First-principles data

At the optB88-vdW//rev-vdW-DF2 level, the reaction Ru(MeCp)2* → Ru(MeCp)* + (MeCp)* on Ru(0001) precovered with 10.1 H per nm² (1.59 nm² cell) (remark: the same calculation in rev-vdW-DF2 missed its lab check on clean surfaces' barriers; the search may have missed a lower arrangement of the layer; the clean surface was searched harder than the layer; DFT didn't follow the whole path; the clean surface's value is doubtful) shows an energy of the transition state less that on the clean surface, both relative to the gas of 0.36 eV.